1. yttrium platinum sulfide (Y$_2$PtS) in R$\bar{3}$m: r2SCAN mean Bader effective charge Q$_B$ of Y 1.82 e, mean Bader effective charge Q$_B$ of Pt -2.08 e, mean Bader effective charge Q$_B$ of S -1.56 e
2. intermetallic PtAu$_2$Zn$_6$ in Fmmm: r2SCAN N_5d(E$_F$) of Pt in states/(eV·Pt atom) 0.14, N_5d(E$_F$) of Au in states/(eV·Au atom) 0.039, N_3d(E$_F$) of Zn in states/(eV·Zn atom) 0.007
3. intermetallic Ti$_3$Rh$_2$Zn$_3$ in P$\bar{6}$2m: r2SCAN (remark: metallic, and in good metals electrons carry most of the heat) bulk/shear modulus ratio 2.56, longitudinal sound velocity v$_L$ 5.40 km/s, transverse wave speed c$_T$ 2.74 km/s, mean sound velocity v$_m$ 3.07 km/s, Θ$_D$ 367 K, minimum lattice thermal conductivity 0.98 W/m·K
4. intermetallic ScHfCuGa in F$\bar{4}$3m: r2SCAN average volume per atom 18 A^3/atom
5. Bi4As3 in R-3m: r2SCAN+rVV10 mean Bader effective charge Q$_B$ of Bi 0.41 e, mean Bader effective charge Q$_B$ of As -0.55 e
6. intermetallic TaPt$_2$Zn in P4/mmm: r2SCAN average volume per atom 15 A^3/atom
7. Rb3AuSe2 in R-3c: r2SCAN+rVV10 conduction-band effective mass 0.42 m_0
8. intermetallic TaFe$_4$Ir in F$\bar{4}$3m: r2SCAN normalized volume derivative of the magnetic moment, (V/M)(dM/dV) 1.18, bulk modulus −V(∂P/∂V) 201 GPa
9. intermetallic Hf$_3$CoRu$_2$ in P4/mmm: r2SCAN average volume per atom 17 A^3/atom
10. CuSH in P2$_1$: r2SCAN+rVV10 conduction-band effective mass 0.46 m_0
11. Sc2Rh5Ir in Pbam: r2SCAN ρλ product along the least favorable axis 9.76 ×10⁻¹⁶ Ω m²
12. RaBe$_2$Si$_2$O$_7$ in Pmn2$_1$: r2SCAN density of states effective mass for electrons 0.41 m_0, N$_c$ at room temperature 6.5e+18 per cm³, spacing of the two lowest CBs 1.22 eV, hole eff. mass 7.8 m_0, m$_{dh}$* 15 m_0, effective valence band density of states (300 K) 1.4e+21 per cm³